DFT results

With HSE06 on r²SCAN geometries, we obtain for an O atom (bonded to 1 Ga and 2 Zn; to 1 Ga and 3 Zn without the defect; 2.50 Å from the defect) at an O vacancy (charge +2; the missing O was bonded to 2 Ga and 1 Zn; nearest metals Ga at 1.9 Å, Zn at 2.2 Å, Zn at 3.3 Å, Zn at 3.5 Å and Zn at 3.5 Å) in non-crystalline Ga-Zn oxide of metal composition Ga:Zn = 1:5 (remark: such values missed their lab check; a learned potential made the glass; includes a lasting rearrangement of the glass) an electric quadrupole coupling constant C_Q of the O-17 nucleus of 5.75 MHz.
With r²SCAN, we obtain for an O atom (bonded to 2 In and 1 Ga; 3.99 Å from the defect) at interstitial H (charge +1; as a hydroxyl; nearest metals In at 2.4 Å, Ga at 2.4 Å, Ga at 2.5 Å, In at 2.6 Å and In at 3.8 Å) in non-crystalline In-Ga oxide of metal composition In:Ga = 1:1 (remark: such values missed their lab check; a learned potential made the glass) an electric quadrupole coupling constant C_Q of the O-17 nucleus of 6.28 MHz and an electric-field-gradient (EFG) asymmetry η of 0.37.